With r2SCAN, we obtain for a dilute Sn solute in ScHfN2 in R-3m an E_sol(Sn) of 3.87 eV, a heat of solution of tin at its solubility limit of 3.87 eV and a misfit volume of Sn of 1.7 Å³.

Calculations on a dilute Sn solute in Hf₂N (dihafnium nitride) in P4₂/mnm, No. 136 with r2SCAN yield an E_sol(Sn) of 3.37 eV, a heat of solution of tin at its solubility limit of 4.32 eV and a misfit volume of Sn of 2.8 Å³.

With r2SCAN, we obtain for a dilute Sn solute in Y2CuGe3 in Fmmm an E_sol(Sn) of 0.72 eV, a heat of solution of tin at its solubility limit of 0.72 eV and a misfit volume of Sn of 10.4 Å³.

Calculations on a dilute Sn solute in Ti9C2N4 in P-3c1 with r2SCAN yield an E_sol(Sn) of 4.17 eV, a heat of solution of tin at its solubility limit of 4.81 eV and a misfit volume of Sn of 22.0 Å³.

With r2SCAN, we obtain for a dilute Sn solute in Ti2GeSi3 in Pmmn an E_sol(Sn) of 1.22 eV, a heat of solution of tin at its solubility limit of 1.22 eV and a misfit volume of Sn of 10.2 Å³.

With r2SCAN, we obtain for a dilute Sn solute in C49 zirconium disilicide an E_sol(Sn) of 0.65 eV, a heat of solution of tin at its solubility limit of 0.65 eV and a misfit volume of Sn of 9.0 Å³.